Calculated properties

Compound  Symmetry  System  Theory  Remark  Result
a free-standing (001) film of 10 cation layers cut from rutile (P42/mnm) TiO2  -  2×2 cell, with 2 × (O replaced by 2 Cl) on each face per 84 Å² cell  one-shot HSE06 on r2SCAN+rVV10 orbitals and geometries  not checked against measurements  surface energy (mean of both faces, relative to the crystal and free HCl and H2O at 0 K) 0.70 J/m2; energy change from the bare film (per O replaced by 2 Cl, taking up HCl and giving off H2O, negative if favorable) -1.625 eV; change in ionisation energy from the bare film (from the bulk band edge, mean of both faces) 2.17 eV
the aqueous cleavage of the Ti-N bond of Ti(NH2)3-NHTi(NH2)3 (a cluster model of a nitrogen-rich nitride of Ti) by HO2⁻ (keeping its O-O bond)  -  3 further explicit waters, etchant at 1 mol/L, an alternative to the lowest path found, a path on which the metal first binds the new group  r2SCAN-D4/SMD//B3LYP-D4  this method missed its lab check; the metal has fewer neighbors than in many solids, so may react far more easily than its film; the metal may hold too few waters; ωB97M-V's barriers on metals are below measured ones; forms with a further bridge, which can be much lower, were left out  Gibbs energy barrier at 25 °C (largest rise from the reactants or any minimum reached first) 38.4 kJ/mol
non-crystalline InGaZnO4 formed by cooling at 3 kelvin per picosecond  -  Ga atom (with a share of the trapped electrons; neighbours O at 1.93, 2.03, 2.03 and 2.07 Å; nearest metal Ga at 2.60 Å; 1.21 Å from the defect) at an O vacancy with one H 3.7 Å away (charge -1; as H on metal; the missing O was bonded to 1 In, 1 Ga and 2 Zn; the metals nearest to the vacant site are Ga at 1.2 Å, Ga at 1.7 Å, Ga at 2.8 Å, Zn at 3.0 Å and In at 3.3 Å)  r2SCAN meta-GGA  a learned potential made the glass; it may ionize in a larger cell; metals trap two of the electrons, and in HSE06 such forms are almost never as stable as charge +1  gain of s electrons in the atom's sphere (relative to the same atom without the defect) 0.08
monoclinic HfO2  #14  fluorine–yttrium complex (F_{O}–Y_{Hf}), charge -1, spin 1/2, on the O site with 3 Hf at a mean 2.08 Å, about C1 symmetry, nucleus: F with 2 Hf at 2.16 to 2.22 Å, 1 Y at 2.24 Å and 1 O at 2.47 Å, part of the defect, 2.16 Å from the atom with the most spin  DD-PBE0 on HSE06 geometries  -  isotropic ¹⁹F hyperfine coupling a 12.6 MHz; axial ¹⁹F hyperfine coupling b (A∥ = a + 2b) 6.08 MHz; net spin on the atom (in its Voronoi cell) 0.010 electrons
Sb at the Cu(111)/TiN(111) coincidence interface with Ti-terminated TiN  -  areal solute density 1/0.66 nm⁻², commensurate 4:3 surface cells, θ = 30°, ε(TiN) = -2.4%, -2.4%  RPBE  not checked against measurements; an idealized interface, with no sites tried inside the TiN  segregation energy from a substitutional site in bulk Cu (negative if bound) (most stable site) -0.56 eV
Si52N56H16 supercell representing Si-rich amorphous SiN:H with 13 at% H  -  reaction Si-Si + HCl → Si-Cl + H-Si of one molecule with one Si-Si bond, at one 2.43 Å bond picked for a low transition state, with the attacked Si bonded to 1 H, 2 N and 1 Si, and the leaving Si to 3 N and 1 Si at angles of 91°, 98° and 145° to the bond  rev-vdW-DF2 on r2SCAN+rVV10 geometries  not checked against measurements; the glass is a bond-switching model  energy of the molecule beside the bond before it reacts (relative to the free gas and the empty glass) -0.43 eV
amorphous indium zinc oxide with an atomic In:Zn ratio of 1:5  -  O atom (bonded to 4 Zn; 3.98 Å from the defect) at interstitial H (charge -1; as a hydroxyl; nearest metals Zn at 2.5 Å, Zn at 2.5 Å, Zn at 2.6 Å, Zn at 2.7 Å and In at 2.9 Å)  r2SCAN meta-GGA  such values missed their lab check; a learned potential made the glass; it may ionize in a larger cell; metals trap two of the electrons, and in HSE06 such forms are almost never as stable as charge +1; includes a lasting rearrangement of the glass  quadrupole coupling C_Q of ¹⁷O -1.71 MHz; field-gradient asymmetry η 0.62
polar orthorhombic (Pca21) Hf0.5Zr0.5O2 with Er on 6.25% of the cation sites and compensating vacancies on 1.56% of the O sites  -  (001) film at -2% biaxial strain, one quasi-random Hf15Zr15Er2O63 cell, uniform polarization reversal through the tetragonal structure  HSE06 on r2SCAN+rVV10 geometries  not checked against measurements  switching barrier 41.7 meV per formula unit
β-Si3N4(0001) with NH2 and NH coverages of 6.0 and 6.0 nm⁻²  -  etch step (*N)2TiF2 + HF(g) → (*N)TiF3 + *NH (HF breaking the Ti-N back bond; once the site has reacted with 1 HF; Ti in place of the reacting Si atom; the site also has a dative bond to *NH2), 1.50 nm² surface cell  HSE06-D3(BJ)//r2SCAN+rVV10  not checked against measurements  adsorption energy before reaction (negative if bound) -0.82 eV
Al2SbAs  #115  lead replacing aluminum, ordered alloy  DD-RSH-CAM  a charge may not be stable; this method missed its lab check  lowest stable charge -1 e
reaction Co(tmeda)Cl2* → Co(CH3N(CH3)CH2CHN(CH3)CH3)Cl2* + H* on Co/Si-terminated CoSi2(110)  -  tmeda: tetramethylethylenediamine  RPBE//rev-vdW-DF2  a much lower path may exist; further bonds break past the saddle  activation barrier from the adsorbed reactant 0.77 eV; energy of the transition state relative to the gas-phase reactant 0.71 eV
α-cristobalite SiO2(101) with 4.9 single Si-OH groups per nm²  -  reaction O-Fe(C5H5)* + O3 → O-Fe(C5H5O3)* (oxidant's insertion; following O-H* + FeCp2 → O-Fe(C5H5)* + CpH; the grafted Fe is bonded to one O and one OH of the surface), 1.63 nm² surface cell  r2SCAN+rVV10  not checked against measurements; a barrierless path may exist; one determinant describes ozone poorly  activation barrier (from an intermediate) 0.29 eV; transition-state energy (relative to the separated reactants) -0.65 eV; reverse barrier 0.73 eV